Computed values

COOH adsorbed on Mo(321) precovered with 1.8 acac per nm², 1.67 nm² cell, acac: acetylacetonate
functional: rev-vdW-DF2
remark: this method missed its lab check on clean surfaces; the layer has a lower arrangement that the search missed; the clean surface's cell may differ in width
ΔE$_{ads}$ relative to the clean surface (positive = weaker adsorption): -0.06 eV